DFT results

formula  case  theory  remark  principal ⁶⁹Ga hyperfine value (smallest in size) [MHz]  principal ⁶⁹Ga hyperfine value (middle in size) [MHz]  principal ⁶⁹Ga hyperfine value (largest in size) [MHz]
cubic GaAs  complex formed by an As antisite on the Ga site and B incorporated on the Ga sublattice, charge +1, spin 1/2, about Cs symmetry, nucleus: Ga with 4 As at 2.45 to 2.49 Å, 5.72 Å from the atom with the most spin  HSE06  the isotropic part lacks core polarization  104  104  119
hexagonal GaN  complex formed by Be incorporated on the Ga sublattice and a vacant N site, charge +1, spin 1/2, about C3v symmetry, nucleus: Ga with 4 N at 1.94 to 1.95 Å, 3.22 Å from the atom with the most spin  HSE06  this charge is never the stable one; rough, as it's sensitive to the k-mesh; the isotropic part lacks core polarization  23.8  23.8  26.3